Calculated properties

compound	symmetry	system	method	result
orthorhombic Tm2Ni2In	Cmmm, #65	-	r²SCAN	formation energy from the elements -0.59 eV atom⁻¹
tetragonal Cu15CdGa4	P4/mmm, #123	(112) slab	r²SCAN	surface energy σ 1.43 J/m^2